Simulation summary

Crystal  Space group  System  Method  Result
Y2Si3 (yttrium silicide)  Fdd2  -  vdW-DF-cx  calculated E_g 0.00 eV
intermetallic CaAg3Au2  Imm2  -  DFT (LDA)  calculated E_g 0.00 eV
ordered Ba0.25Sr0.75NiSi  I4mm  (100) plane strained biaxially by +2.25%, remaining dimensions unchanged  optPBE-vdW  electronic density of states near the Fermi level (within about 0.4 eV) 0.728 states/eV per atom; strain energy 4.998 meV atom⁻¹; average in-plane stress (σ_xx + σ_yy)/2 (tensile > 0) 1.446 GPa
RhB2 (rhodium boride)  Pmmn  -  DFT-PBEsol  electronic density of states near the Fermi level (within about 0.2 eV) 0.471 states/eV per atom; free-carrier plasma energy averaged over all directions 4.984 eV; mean ρ_0 × λ over crystal directions 9.193 10⁻¹⁶ Ω m²